First-principles data

Hg2SeTe in R-3m by DFT-PBEsol -> DOS within ~0.2 eV of EF 0.570 states/eV per atom, average Fermi velocity 6.611 10⁵ m/s
PtPb in P63/mmc, -1% biaxial strain in the (10-10) plane by DFT-PBE -> DOS within ~0.2 eV of EF 0.509 states/eV per atom, average Fermi velocity 7.631 10⁵ m/s, strain energy per atom 2.011 meV/atom, average in-plane stress (tensile positive) -1.449 GPa